DFT results

PBEsol ΔSCF on r²SCAN+rVV10 geometries run on CH3-terminated amorphous SiO2 (4.1 Si-CH3 nm⁻²), O atom (in C11H20O2; bonded to C, and to Si of the surface; accepting an H bond from O) of reacted 2,2,6,6-tetramethyl-3,5-heptanedione (enol) (turned into C12H23O2 (with CH3 from the slab, on Si)), surface coverage 0.34 nm⁻² (remark: its lab check passed, but had no case like this; one small patch, and a learned potential made the glass; other products may be lower) finished: O 1s binding energy (referenced to the vacuum level of the adsorbate-free surface, calibrated to one measured line) = 537.21 eV, O 1s binding energy shift relative to the substrate peak = -0.09 eV
r²SCAN ΔSCF on r²SCAN+rVV10 geometries run on monoclinic HfO2(-111) hydroxylated to 2.3 bridged and 2.3 terminal OH groups/nm², surface O atom (bonded to 3 Hf, and to Hf of the adsorbate; 0.9 Å below the adsorbate-free surface's top heavy atom) beside the adsorbed product of the step O-H* + O-HfBr3* → (O)2HfBr2* + HBr (earlier: HfBr4 binds at O-H and loses Br as HBr), surface coverage 0.76 nm⁻² (remark: its lab check passed, but had no case like this; the product may have lower forms) finished: O 1s binding energy (referenced to the vacuum level of the adsorbate-free surface, calibrated to one measured line) = 535.40 eV, O 1s binding energy shift relative to the substrate peak = 0.20 eV, initial-state part of BE(O 1s) − BE(substrate O 1s) = 0.25 eV, relaxation contribution to the O 1s chemical shift with respect to the substrate peak = -0.05 eV
r²SCAN ΔSCF on r²SCAN+rVV10 geometries run on bare a-Al2O3 surface, surface O atom (bonded to 2 Al, and to Al of the adsorbate; 0.1 Å above the adsorbate-free surface's top heavy atom; one of 2 alike) beside reacted AlMe3 (split into C2H6Al (on Al and O) and CH3 (on Al)), surface coverage 0.90 nm⁻² (remark: its lab check passed, but had no case like this; one small patch, and a learned potential made the glass; other products may be lower) finished: O 1s binding energy (referenced to the vacuum level of the adsorbate-free surface, calibrated to one measured line) = 537.29 eV, O 1s binding energy shift relative to the substrate peak = 0.42 eV, initial-state part of BE(O 1s) − BE(substrate O 1s) = 0.32 eV, relaxation contribution to the O 1s chemical shift with respect to the substrate peak = 0.10 eV